First-principles data

| Compound | Symmetry | Case | Theory | Remark | Result |
|---|---|---|---|---|---|
| Rb2NaRhI4Br2 | C2/m, No. 12 | - | GGA-PBEsol | - | V/N 37 Å^3/atom |
| WGe2 | I4/mmm, No. 139 | under uniaxial strain of +1.5% in the [100] direction | HSE | - | lowest optical phonon frequency at Γ (imaginary shown as negative) 161.7 1/cm |
| Ca3Sc2O6 | I4/mmm, No. 139 | - | MACE-MPA-0 (machine-learned potential) | - | lowest optical phonon frequency at Γ (imaginary shown as negative) -110.3 1/cm |
| InGa5Sb6 | R3, No. 146 | - | MS-PBEl | - | ΔE_f -0.1 eV per atom |
| YIn2GaN4 | P3m1 | - | PET-MAD-S 1.6 (machine-learned potential) | - | V/N 15 Å^3/atom |
| Mg2Zn2S3Te | P3m1, No. 156 | P = 4 GPa | LDA | - | V/N 21 Å^3/atom |
| SrClBr | P4/nmm, No. 129 | - | r²SCAN | - | unit cell dimension a 5.098 angstrom; cell length c 7.192 angstrom; mass per unit volume 3.607 g/cm³; mean nearest-neighbour distance 3.101 angstrom; average bond length from Sr to its 8 closest atoms 3.120 angstrom |
| SrOBr | C2/m | on the lattice of CaOBr | MACE-MPA-0+D3(BJ) (machine-learned potential) | without LO-TO splitting | top zone-centre optical mode 977 1/cm |